1. Ta(NtBu)(NEt2)3 adsorbed on bare TiN(100), undissociated, 0.56 molecules/nm²: vdW-DF2 shortest bond from adsorbate N to surface Ti 2.51 Å
2. aminosilane (CH3)3Si-N(CH3)2 on an otherwise adsorbate-free Ti(0001) facet, undissociated, 0.84 molecules/nm²: r2SCAN+rVV10 (remark: the slab's magnetism is unchecked; the slab's magnetism is probably much exaggerated; at best metastable, as a reacted form is lower in r2SCAN+rVV10) shortest bond from adsorbate N to surface Ti 2.41 Å, largest Si-N bond length change, adsorbed minus free molecule 0.080 Å, largest C-N bond length change, adsorbed minus free molecule 0.035 Å, largest C-H bond length change, adsorbed minus free molecule 0.011 Å
3. atomic N adsorbed on chlorinated rutile TiO2(110), with 2.6 terminal Cl and 2.6 bridging Cl per nm², 0.87 adsorbates per nm²: r2SCAN+rVV10 (remark: at best metastable, as a reacted form is lower in r2SCAN+rVV10; a bond of the surface opens) shortest bond from adsorbate N to surface Ti 1.87 Å, shortest bond from adsorbate N to surface O 1.22 Å
4. SiH3(NEt2) adsorbed on bare C54-TiSi2(001), undissociated, 0.64 molecules/nm²: rev-vdW-DF2 (remark: the thin slab distorts; the surface is metastable, as it has a lower form; a bond of the surface opens) shortest bond from adsorbate N to surface Ti 2.16 Å